Task: estimate the optB88-vdW//rev-vdW-DF2 result for the reaction Ti(CH3)2Cp2* + H* → Ti(CH3)Cp2* + CH4* on Si-terminated TiSi(210) (axes b < c < a) (remark: this method puts whole depositions too far uphill).
Answer: reaction energy for separately adsorbed reactants and products -0.89 eV

Q: What does RPBE//rev-vdW-DF2 give for the reaction H2* + F* → HF* + H* on Al/Ru-terminated RuAl(110) (remark: not checked against measurements)?
A: The reaction energy for separately adsorbed reactants and products is 0.48 eV.

Task: estimate the optB88-vdW//rev-vdW-DF2 result for O transfer from adsorbed CH₃CH(CH)O to the Si/Ti-terminated C54-TiSi₂(131) surface (unit cell with a < b < c) to give CH₃CHCH* and O* (remark: not checked against measurements).
Answer: reaction energy for separately adsorbed reactants and products -1.42 eV

Q: What does RPBE//rev-vdW-DF2 give for the reaction Cu(acac)* → Cu(CH3C(O)CHC(CH2)O)* + H* on Al/Cu-terminated θ-CuAl2(101) (acac: acetylacetonate) (remark: this method puts whole depositions too far uphill)?
A: The reaction energy for separately adsorbed reactants and products is 0.61 eV.

Q: What does rev-vdW-DF2 give for the reaction MoO2(acac)2* → MoO2(CH3C(O)CHC(CH2)O)(acac)* + H* on Mo(321) (acac: acetylacetonate) (remark: this method puts whole depositions too far uphill)?
A: The reaction energy for separately adsorbed reactants and products is -1.48 eV.

Q: What does r2SCAN+rVV10//rev-vdW-DF2 give for the elementary step PH₃* + * → PH₂* + H* on Rh(100) (remark: not checked against measurements)?
A: The reaction energy for separately adsorbed reactants and products is -1.06 eV.

Task: estimate the r2SCAN+rVV10//rev-vdW-DF2 result for H loss from adsorbed CCCHCC to give CCCCC* and H* on the Al/Co termination of CoAl(110) after preadsorption of 3.3 I atoms nm⁻² (0.91 nm² cell) (remark: not checked against measurements; the slab's lower magnetic state isn't used).
Answer: reaction energy for separately adsorbed reactants and products 0.50 eV

Q: What does rev-vdW-DF2 give for the reaction Ni(Me-amd)* → Ni* + Me-amd* on Si-terminated NiSi2(111) precovered with 15.6 Ni per nm² (1.15 nm² cell, Me-amd: N,N'-dimethylacetamidinate) (remark: this method puts whole depositions too far uphill)?
A: The reaction energy for separately adsorbed reactants and products is 0.22 eV.

Task: estimate the r2SCAN+rVV10//rev-vdW-DF2 result for the reaction Al(CH2CHCH2)Cl* → AlCl* + CH2CHCH2* on Al-terminated Ni2Al3(10-11) (remark: this method puts whole depositions too far uphill).
Answer: reaction energy for separately adsorbed reactants and products -0.26 eV

Task: estimate the rev-vdW-DF2 result for the reaction N2H4* + I* → NH2NH* + HI* on Cu(111) (remark: not checked against measurements).
Answer: reaction energy for separately adsorbed reactants and products 1.66 eV

Q: What does RPBE//rev-vdW-DF2 give for *CH₃OH → *CH₂OH + *H on Ir(111) predosed with oxygen to 9.7 atoms nm⁻² (1.03 nm² cell) (remark: not checked against measurements; the layer rearranges into a higher form than its reference, and a lower one may exist; the search may have missed a lower arrangement of the layer)?
A: The reaction energy for separately adsorbed reactants and products is 0.77 eV.

Task: estimate the RPBE//rev-vdW-DF2 result for the elementary step Ru(PF₃)₂* → Ru(PF₃)* + PF₃* on Ru/Si-terminated RuSi(110) in the CsCl structure, precovered with 14.4 Si nm⁻² (0.97 nm² cell) (remark: this method puts whole depositions too far uphill; the surface itself rearranges; the layer rearranges into a higher form than its reference, and a lower one may exist; an adsorbed state may be short-lived).
Answer: reaction energy for separately adsorbed reactants and products 0.18 eV

Q: What does optB88-vdW//rev-vdW-DF2 give for H₂* → 2 H* on Al/Sc-terminated Al₃Sc(111) with 8.6 CH₃ per nm² preadsorbed (1.16 nm² cell) (remark: not checked against measurements)?
A: The reaction energy for separately adsorbed reactants and products is -0.65 eV.

Q: What does rev-vdW-DF2 give for the reaction Ti(CH3)Cp2* → Ti(CH3)(Cp)* + (Cp)* on N/Ti-terminated TiN(100) (remark: this method puts whole depositions too far uphill)?
A: The reaction energy for separately adsorbed reactants and products is -0.07 eV.

Task: estimate the r2SCAN+rVV10//rev-vdW-DF2 result for cyclo[CH₂CH₂CH₂CH₂CH₂CH]* → cyclo[CH₂CH₂CH₂CH₂CHCH]* + H* on the Mo/Si-terminated tetragonal MoSi₂(110) surface (remark: not checked against measurements).
Answer: reaction energy for separately adsorbed reactants and products -0.24 eV

Q: What does RPBE//r2SCAN+rVV10 give for the reaction H* + H* → H2(g) (recombinative desorption) at two bonded surface atoms (Al-H and As-H) on otherwise adsorbate-free AlAs(110) (1.36 nm² cell) (remark: not checked against measurements)?
A: The reaction energy to the separated products is -0.05 eV, the ΔE_r to the adsorbed state, before desorption is 0.01 eV and the E_des of the gas-phase product is -0.06 eV.